DFT results

near-interface oxygen vacancy in a-SiO₂/a-InGaZnO₄, structural model 2, in the amorphous InGaZnO₄, 1.2 Å away from interface 1 by HISS (remark: one site in one model; one charge is only metastable; the glass itself may hold the carrier; the defect moves or rebonds away from this site; a nearby site is lower; a lower structure may be missing; the same calculation in HSE06 missed its lab check) -> (+2/+1) charge transition level above the VBM of amorphous InGaZnO₄ 4.40 eV
an O vacancy with added N near the interface of amorphous Al2O3 on amorphous InGaZnO4, 1.5 Å into the amorphous InGaZnO4 from interface 1 by TASK (remark: one site in one model; the glass itself may hold the carrier; includes a wider rearrangement of the stack; the same calculation in HSE06 missed its lab check) -> (+1/-1) charge transition level above the VBM of amorphous InGaZnO₄ 0.78 eV